Calculated properties

Pt3InO6 (Cmmm) was studied in r2SCAN, where its interband ε2 (0.5 eV) equals 1.6, its interband ε2 (0.75 eV) equals 0.45, its interband ε2 (1 eV) equals 0.88, its interband ε2 (1.25 eV) equals 1.0, its interband ε2 (1.5 eV) equals 1.9 and its interband ε2 (2 eV) equals 5.2. Within r²SCAN+rVV10, C14H19NO (P2_1) is found to have a field gradient Vzz (O) of -17.7 ×10²¹ V/m², a field gradient's asymmetry (O) of 0.31, a quadrupole coupling size (O) of 11.0 MHz, a highest NQR line (O) of 3.23 MHz, a field gradient Vzz (N) of -9.33 ×10²¹ V/m² and a field gradient's asymmetry (N) of 0.22. Within r²SCAN+U, MgVO2 (Fd-3m) is found to have a shear modulus of 118 GPa, a Young's modulus of 289 GPa, a Poisson ratio of 0.23, a density of 4.60 g/cm³, a hydrostatic bulk modulus of 176 GPa and a universal anisotropy index of 0.14. FeCo3P4 (Pm) was studied in r2SCAN, where its volume equals 11.2 Å³/atom. grumiplucite (Bi2HgS4) (C2/m) was studied in r²SCAN+rVV10, where its elastic constant (C44) equals 8.7 GPa, its elastic constant (C55) equals 10.1 GPa, its elastic constant (C66) equals 22.5 GPa, its elastic constant (C15) equals -4.7 GPa, its elastic constant (C25) equals 0.1 GPa and its elastic constant (C35) equals 4.3 GPa. Mn2VO4(OH) (Pnma) was studied in r²SCAN+U, where its electron mass (along c) equals 9.8 m_e, its electron mass (along b) equals 11 m_e and its electron mass (along a) equals 14 m_e. Within r2SCAN, SrPdSi2 (Cmcm) is found to have a permittivity at 633 nm (ε1) of -2.8 and a permittivity at 633 nm (ε2) of 9.7. Within r²SCAN+U+rVV10, KCoVCl6 (C2) is found to have a mean Bader basin volume (K) of 21.7 Å³, a mean Bader basin volume (Co) of 10.5 Å³, a mean Bader basin volume (V) of 9.3 Å³ and a mean Bader basin volume (Cl) of 30.6 Å³.